Simulation summary

formula, space group, method, result, measured
Hg3 Rb2 Se4, "P-1, No. 2", "r²SCAN+rVV10, averaged at 300 K", average hole effective mass 1.14 m_0, -
Cd1 O12 V4 Zn1, "P-1, No. 2", "r²SCAN, averaged at 300 K", average hole effective mass 1.41 m_0, -
Cs1 Mo2 O8 Sb1, "Pcc2, No. 27", "r²SCAN, averaged at 300 K", average hole effective mass 1.39 m_0, -
Cu2 Se3 Si1, "Cc, No. 9", "a calculation of effective masses (r²SCAN on HSE06's structure, without spin-orbit coupling)", average hole effective mass 0.73 m_0; electron DOS mass 0.14 m_0; minimum directional electron effective mass 0.12 m_0; electron effective mass in the heaviest direction 0.18 m_0; energy separation to the next conduction band at the CBM 0.88 eV; hole density-of-states effective mass 1.65 m_0, -
Hf1 S5 Se1 Ti1, "Pm, No. 6", "r²SCAN+rVV10, averaged at 300 K", average hole effective mass 1.76 m_0, -
O6 Sb1 Sn1 Y1, "P42nm, No. 102", "a calculation of effective masses (r²SCAN on HSE06's structure, without spin-orbit coupling)", average hole effective mass 2.23 m_0; electron DOS mass 0.34 m_0; minimum directional electron effective mass 0.33 m_0; electron effective mass in the heaviest direction 0.36 m_0; energy separation to the next conduction band at the CBM 1.92 eV; hole density-of-states effective mass 2.18 m_0, -
Li1 Mn1 P1, "R-3m, No. 166", "r²SCAN, averaged at 300 K", average hole effective mass 1.54 m_0, -
Bi1 Br3 Sr3, "Pm-3m, No. 221", "r²SCAN+rVV10, averaged at 300 K", average hole effective mass 0.45 m_0, -
Br4 Ca1 Pb1 Sb2, "P21/m, No. 11", "r²SCAN+rVV10, averaged at 300 K", average hole effective mass 4.45 m_0, -
CsCl-type TlBr, Pm-3m, "r²SCAN+rVV10, averaged at 300 K", average hole effective mass 0.42 m_0, "hole mass = 0.7 m_e (cubic, polaron)"
As2 Cd1 Mg2, "P3m1, No. 156", "a calculation of effective masses (r²SCAN on HSE06's structure, without spin-orbit coupling)", average hole effective mass 0.39 m_0; electron DOS mass 0.58 m_0; minimum directional electron effective mass 0.20 m_0; electron effective mass in the heaviest direction 0.21 m_0; energy separation to the next conduction band at the CBM 0.96 eV; hole density-of-states effective mass 1.05 m_0, -
antimony telluride, "P-3m1, No. 164", "r²SCAN, averaged at 300 K", average hole effective mass 0.14 m_0, "Sb2Te3 (R-3m): hole mass = 0.34 m_e (lower valence band, pocket principal axis m2)"